La1 N1 O1 Sr1 [Pmma] by HSE -> computed bandgap 2.09 eV
C16H17ClO2Sn [Cc] by r²SCAN+rVV10 -> C 2p electron count per atom (filled states) 2.9, centroid of the occupied C 2p PDOS (E_VBM = 0) -3.73 eV, O 2p electron count per atom (filled states) 4.7, centroid of the occupied O 2p PDOS (E_VBM = 0) -3.35 eV, Cl 3p electron count per atom (filled states) 5.1, centroid of the occupied Cl 3p PDOS (E_VBM = 0) -2.20 eV